Computed values

AM05 run on Y3Sc3FeSbP [Pm] (remark: doubtful: it includes the strain energy of another functional's geometry) finished: formation energy referenced to the Amm2 phases of Y3Sc3FeSb2 and Y3Sc3FeP2 = 8.022 meV per atom